At the MACE-MPA-0 (machine-learned potential) level, zinc-blende GaSb [F-43m] (+4.5% shear strain between [110] and [001]) shows a lowest ω_opt(Γ) (< 0 if imaginary) of 196.3 cm-1. At the DFT-LDA level, monoclinic ordered Sn₀.₂₅Si₀.₃₇₅Ge₀.₃₇₅ [Pm] (remark: doubtful: it includes the strain energy of another functional's geometry) shows a formation energy referenced to the R3m phases of SnGe₃ and SnSi₃ of 19.72 meV/atom.